Calculated properties

We ran DFT (PBEsol) on the band of the Si-O stretch of OH bonded to Si (mixed with the bend of OH bonded to Si; one mode per cell) at the reacting site after the step Hf-O-H* + SiH3(NiPr2) → Hf-O-SiH3* + HNiPr2 (earlier: HfCl4 binds at O-H and loses Cl as HCl, then H2O replaces the grafted group's Cl with OH, releasing HCl (three times)) on hydroxylated α-cristobalite SiO2(101) (single silanols, 4.9 OH/nm²) (1.6 nm² cell) (remark: such values missed their lab check in r2SCAN+rVV10; the product may have lower forms) and found that its harmonic wavenumber is 938 cm-1.

When the band of the symmetric Si-H stretch of SiH2 bonded to two Si (one mode per cell) at the reacting site after the step SiH2(g) → SiH2* (at the two atoms of one dimer (bare Si and bare Si)) on adsorbate-free Si(001)-(2x1) (2.4 nm² cell) is calculated with rev-vdW-DF2 (remark: the product may have lower forms), the harmonic wavenumber is 2120 cm-1.